DFT results

## Co3NiV8 (Pm-3m)
GGA-PBEsol results
formation energy per atom: 0.40 eV atom⁻¹

## TaS2, sheet, +0.75% biaxial strain in its plane
PET-MAD-S 1.6 (machine-learned potential) results
strain energy per atom: 0.823 meV/atom
mean normal membrane stress (tension positive): 0.526 N/m

## orthorhombic SbGaS₂Te (Imm2)
GGA-PBEsol results
V/N: 29.2 Å³/atom

## trigonal Mg₂CdZnO₄ (P3m1)
GGA-PBEsol results
lowest Γ-point phonon frequency excluding acoustic modes (imaginary reported as negative): 53.70 cm^-1